Computed values

Formula	Case	Functional	Remark	Maximum depth d_max of Ar below the topmost host atom (negative above it) [angstrom]	Minimum projectile–F distance along the trajectory [angstrom]	Minimum projectile–Hf distance along the trajectory [angstrom]	Minimum projectile–O distance along the trajectory [angstrom]	Highest single-atom oxygen recoil energy in the target [eV]	Highest single-atom hafnium recoil energy in the target [eV]
fluorinated monoclinic HfO2(-111) surface with 18.3 F atoms per nm²	one impact of a neutral 50 eV Ar atom, incident along the normal, on a line that passes 1.88 Å from F 1.8 Å above the top and 1.18 Å from F 1.2 Å above the top, slab at 0 K	r²SCAN molecular dynamics	one trajectory, not a mean	1.09	1.55	2.06	2.29	4.56	3.08